When an O atom (neighbours Ga at 1.84 Å (which has 4 O), Ga at 1.86 Å (4 O), Zn at 2.01 Å (5 O)) in amorphous mixed oxide of indium, gallium and zinc in the atomic proportions 2:3:1 (defect-free, melt-quenched sample 3, broadened by 1 eV, energy scale aligned to the experimental peak of ZnO) is calculated with r2SCAN with half a core hole (remark: not checked against measurements; a learned potential made the glass), the maximum cross-section σ_max of the 1st of 2 O K-edge absorption peaks is 0.74 Mb and the O K-edge absorption cross section at the 2nd of 2 peaks is 1.26 Mb.

We ran HSE06 (partly with r2SCAN force constants) + T-matrix and Boltzmann transport on Ag at the Ga position (Ag(Ga)) in ZnInGaO4 (space group #160) (ordered structure, neutral charge state, defect concentration 1×10²⁰ cm⁻³) (remark: the same calculation in r2SCAN missed its lab check; the real, disordered material conducts heat much less well) and found that its ⟨τ_ph-def⁻¹⟩ at 0.5 THz (mass difference only) is 0.0017 ns⁻¹, its ⟨τ_ph-def⁻¹⟩ at 1 THz (mass difference only) is 0.028 ns⁻¹, its ⟨τ_ph-def⁻¹⟩ at 1.5 THz (mass difference only) is 0.17 ns⁻¹, its ⟨τ_ph-def⁻¹⟩ at 2 THz (mass difference only) is 0.49 ns⁻¹, its ⟨τ_ph-def⁻¹⟩ at 3 THz (mass difference only) is 0.90 ns⁻¹ and its ⟨τ_ph-def⁻¹⟩ at 4 THz (mass difference only) is 12 ns⁻¹.

We ran r²SCAN on Ga2O3 (space group #167) (corundum lattice, sheared along [-1100] on the (0001) plane, remaining stresses kept at zero) (remark: on a k-mesh that may miss the band edges; past the first instability in r2SCAN) and found that its computed bandgap under a shear strain of 17.5% is 3.03 eV, its computed bandgap under a shear strain of 21% is 2.86 eV, its computed bandgap under a shear strain of 22.8% is 2.77 eV and its computed bandgap under a shear strain of 24.5% is 2.70 eV.

We ran HSE06 ΔSCF on r2SCAN+rVV10 geometries on a surface Hf atom (bonded to 3 O and 4 F, and to Cl of the adsorbate; 2.7 Å below the adsorbate-free surface's top heavy atom) beside intact adsorbed HCl on non-crystalline HfO2 carrying 6.7 fluorine atoms per nm² of surface (0.84 nm⁻² coverage) (remark: its lab check passed, but had no case like this; one small patch, and a learned potential made the glass; the surface is metastable, as it has a lower form; at best metastable, as a reacted form is lower; less sure for a transition metal in a compound) and found that its ΔBE(Hf 4f7/2) vs. the substrate peak is 0.97 eV.

We ran PBEsol on atomic carbon adsorbed on the (111) surface of Rh (space group #225) (unreconstructed vicinal (332), close-packed B-type steps (triangular microfacet), terrace width 12.3 Å, one C per 8.0 Å of step length, C at a step site bound to 1 step-edge, 1 terrace and 2 step-foot Rh) and found that its height relative to the unrelaxed step edge is -0.99 angstrom, its lateral position relative to the bulk-terminated step edge (lower-terrace side positive) is 1.57 angstrom and its shortest C-Rh interatomic distance is 1.92 angstrom.

We ran r²SCAN on N on O's site in θ-Al2O3 (space group C2/m) (on the O site with 3 Al neighbours at a mean 1.83 Å, net spin 1 μB at charge +2 and 0 μB at charge +1, in a metastable form at charge +1) and found that its mass-weighted displacement ΔQ between charge states +2 and +1 is 2.64 amu^½ Å and its maximum displacement of any atom between the q = +2 and q = +1 geometries is 0.40 angstrom.

We ran optB88-vdW//rev-vdW-DF2 on Ir(MeCp)(cod) adsorbed on Ir(211) precovered with 7.7 NH per nm² (1.82 nm² cell, cod: 1,5-cyclooctadiene) (remark: the same calculation in rev-vdW-DF2 missed its lab check on clean surfaces) and found that its adsorption energy, with more negative values meaning stronger binding is -1.26 eV.

When α-Ga2O3 (R-3c) doped with Ti on 3.12% of the Ga sites (1.3×10²¹ cm⁻³) (periodic array of neutral dopants, undoped r2SCAN lattice, site symmetry 1, no SOC) is calculated with LAK on r2SCAN geometries (remark: not checked against measurements; another form is close in energy, and other methods may prefer it), the centroid of the second-lowest majority-spin Ti d band in the conduction band, measured from the valence band maximum is 7.00 eV, the lower edge of the second-lowest majority-spin Ti d resonance in the conduction band relative to the valence band maximum is 6.68 eV, the top of the next-to-lowest majority-spin-channel Ti d band inside the conduction band, referenced to the VBM is 7.49 eV, the filling of the second-lowest majority-channel Ti d resonance in the conduction band is 0.0 % and the Ti-projected weight of the second-lowest majority-spin Ti d level within the conduction band is 43 %.

When an O vacancy (charge 0; 4.1 Å into the amorphous ZrO2 from the interface; nearest its centre are O at 1.7 Å, O at 2.1 Å and O at 2.1 Å) in a stack of all-amorphous ZrO2-on-Al2O3 stack is calculated with PBEsol on HSE06 geometries (remark: atoms' shifts narrowly missed their lab check; one small model of the interface; includes a wider rearrangement of the stack), the defect-induced initial-state Zr 3d CLS of a single atom at 3.5 Å from the centre of the defect is -0.07 eV, the defect-induced initial-state Zr 3d CLS of a single atom at 3.6 Å from the centre of the defect is 0.30 eV, the defect-induced initial-state O 1s CLS of a single atom at 3.7 Å from the centre of the defect is 0.15 eV, the defect-induced initial-state O 1s CLS of a single atom at 3.8 Å from the centre of the defect is -0.05 eV and the defect-induced initial-state Zr 3d CLS of a single atom at 3.8 Å from the centre of the defect is 0.17 eV.

When Ir at the Ga position (Ir(Ga)) in GaN (charge 0, spin 1, about Cs symmetry, nucleus: Ga with 4 N at 1.94 to 1.97 Å, 3.26 Å from the atom with the most spin) is calculated with PBEsol on HSE06 geometries, the ⁶⁹Ga quadrupolar coupling constant C_Q is 6.81 MHz and the Voronoi spin population of the atom is 0.005 electrons.

When the gas-phase reaction Rh(acac)(COD) + CH3OH → RhH(CH3O)(acac)(COD) (acac: acetylacetonate, cod: 1,5-cyclooctadiene) is calculated with transition-state theory with Eckart tunneling on r2SCAN-D4//ωB97X-D3(BJ) (remark: the same calculation in ωB97M-V missed its lab check on rates; may be far slower at low pressure), the log10 k at 100 °C (high-pressure limit, k in cm³ molecule⁻¹ s⁻¹) is -32.6, the log10 k at 200 °C (high-pressure limit, k in cm³ molecule⁻¹ s⁻¹) is -28.9, the log10 k at 300 °C (high-pressure limit, k in cm³ molecule⁻¹ s⁻¹) is -26.4 and the log10 k at 400 °C (high-pressure limit, k in cm³ molecule⁻¹ s⁻¹) is -24.7.

When Rh diffusion by exchange with a vacancy in ZrC (space group #225) (at a Zr lattice site with a paired Zr vacancy, rich limits bounded by the pure elements or by spontaneously forming vacancies, no competing compounds included) is calculated with PBEsol on r2SCAN geometries (remark: the same calculation in r2SCAN missed its lab check; a lower path may be missing; diffusion in real samples may be far faster), the E_a for diffusion, equilibrium c_v, Zr-rich is 10.71 eV and the E_a for diffusion, equilibrium c_v, C-rich is 9.74 eV.